First-principles data

We ran scalar-relativistic MP2 on a neutral Zr atom interacting with a neutral Sb atom in vacuum (lowest-energy state found, classical scattering from the repulsive branch, as a function of c.m. collision energy) (remark: not checked against measurements; less sure, as one determinant describes the pair poorly) and found that its momentum-transfer cross section (at 100 eV) is 5.48 Å², its momentum-transfer cross section (at 300 eV) is 3.41 Å², its momentum-transfer cross section (at 1000 eV) is 1.88 Å² and its momentum-transfer cross section (at 3000 eV) is 1.01 Å².